rev-vdW-DF2 predicts that an ordered monolayer of C6H6O (R-OH → RO* + H*, R = phenyl, H* on a surface anion) on bare α-Al2O3(0001) slab (5.11 molecules/nm², 2 per cell) (remark: this kind of calculation missed its lab check) has a height of the monolayer's topmost atom above that of the uncoated surface, excluding hydrogen atoms of 6.2 angstrom.
rev-vdW-DF2//r²SCAN+rVV10 predicts that the reaction H* + H* → H2(g) (recombinative desorption) with one atom from each of two neighbouring top atoms that aren't dimerised (SiH-H and SiH-H) on biaxially strained H-covered Si(001)-(2×1), ε = −3.0% (surface cell area 2.22 nm²) (remark: not checked against measurements) has a net reaction energy to the desorbed, separated products of 0.09 eV, an energy of reaction to the adsorbed products (desorption not included) of 0.05 eV and a desorption energy of the gas-phase product of 0.04 eV.
HSE06 hybrid DFT predicts that Sc on Si's site in α-quartz SiO2 (P3221) (charge 0, spin 1/2, about C1 symmetry, nucleus: Si with 4 O at 1.60 to 1.63 Å, 4.17 Å from the atom with the most spin) (remark: HSE06, which gave the structure, may spread the hole too far; the isotropic part lacks core polarization) has a ²⁹Si isotropic hyperfine coupling constant of 0.88 MHz and an anisotropic ²⁹Si hyperfine constant b (A∥ = a + 2b) of -0.17 MHz.
ωB97M-V//ωB97X-D3(BJ) gives the product complex for the gas-phase protonolysis reaction TaF5 + HI → TaF4I + HF (2S+1 = 1) (remark: not checked against measurements) a H(298 K) − ΣH(free reactants, 298 K) of 17.0 kJ/mol.